DFT results

According to r2SCAN, half-Heusler PtSnTi has a magnetic moment of 0.00 μ_B/atom.

According to r²SCAN+D4, GaSCl [P3c1] has a magnetic moment of 0.00 μ_B/atom.

At the r2SCAN level, Ni2Pt3Ta4 [Immm, orthorhombic] shows a magnetic moment of 0.00 μ_B/atom.

At the r2SCAN level, Cu4InLi [F-43m, cubic] shows a magnetic moment of 0.00 μ_B/atom.

At the HSEsol level, sodium pyrosulfate [C2, monoclinic] shows a magnetic moment of 0.00 μ_B/atom.

At the r2SCAN level, CrHf2N4 [Pnma, orthorhombic] (remark: the magnetic order is undecided) shows a magnetic moment of 0.29 μ_B/atom.

At the r²SCAN+rVV10 level, AsCuGeTe [R3m, rhombohedral] shows a magnetic moment of 0.00 μ_B/atom.

According to r2SCAN, BaCaO4Si [Pnma, orthorhombic] has a magnetic moment of 0.00 μ_B/atom.